CH₃C(O)CHC(CH₂)O(a) → CH₂C(O)CHC(CH₂)O(a) + H(a) on the Mo(111) facet by optB88-vdW//rev-vdW-DF2 (remark: the same calculation in rev-vdW-DF2 missed its lab check) => intrinsic activation energy of the surface step, from the adsorbed reactant 0.31 eV
AlF₂(a) → AlF(a) + F(a) on the Ru(0001) facet by rev-vdW-DF2 (remark: this method missed its lab check) => intrinsic activation energy of the surface step, from the adsorbed reactant 0.97 eV